compound	space group	case	method	remark	result
beta-Ga$_2$O$_3$	-	Cl$_{i}$ center	HSE06	a lower state may be missing; a further charge may be stable; the carriers may be the host's own; a charge may not be stable; this method missed its lab check	most positive stable charge state 3 e
Al1 As8 Ga7	F$\bar{4}$3m	Rh$_{Al}$ center, alloy with an ordered atomic arrangement	r2SCAN with HSE06 band edges	a charge may not be stable	most positive stable charge state 2 e; lowest charge state that is stable -2 e
Bi3 Sb1 Te6	R$\bar{3}$m	Li$_{i}$ center, alloy with an ordered atomic arrangement	DD-RSH-CAM	a lower state may be missing; this method missed its lab check	most positive stable charge state 1 e; lowest charge state that is stable 0.00 e
wurtzite CdS	P63mc	Gd on Cd's site	HSE06	this method missed its lab check	most positive stable charge state 1 e; lowest charge state that is stable 0.00 e